Computed values

bare Si(100), with buckled dimers (p(2×2)), band of the rock of CH3 bonded to Si (mixed with the antisymmetric Si-C stretch of CH3 bonded to Si; the 2nd highest in wavenumber of 3 such; 2 modes per cell) at the reacting site after the step SiMe3Cl → SiMe3* + Cl*, 1.2 nm² cell by rev-vdW-DF2 (remark: the product may have lower forms) => intensity-weighted band centre (harmonic) 726 cm⁻¹